First-principles data

Ge-doped polar orthorhombic Hf0.5Zr0.5O2 (Pca2₁) with Ge on 6.25% of cation sites, (001) film at +2% biaxial strain, one quasi-random Hf15Zr15Ge2O64 cell / DFT-LDA (remark: not checked against measurements) / lattice constant a: 5.318 Å / b-axis lattice constant: 5.076 Å / c: 4.941 Å
dissociative electron capture by gaseous GeH3(NCO) to give GeH2(NCO)⁻ and atomic hydrogen / CCSD(T)//ωB97X-D3(BJ) (remark: not checked against measurements) / thermodynamic threshold energy at 0 K: 1.13 eV
germanium, O_Ge center / r²SCAN with HSE06 band edges (remark: an unsure finite-size correction; spin-orbit coupling matters here, and is left out; a less sure level; this method missed its lab check) / ε(0/-1) − Ev: 0.26 eV / Ec − ε(0/-1): 0.50 eV; vs experiment: Ge (Fd-3m): defect level above the valence band = 0.3 eV (for O, acceptor (0/-), substitutional)
Re adatom on a free-standing 1H-WS2 monolayer containing a single top-layer S vacancy, at the transition state for passing through / r²SCAN+rVV10 / energy penalty for distorting the sheet: 0.35 eV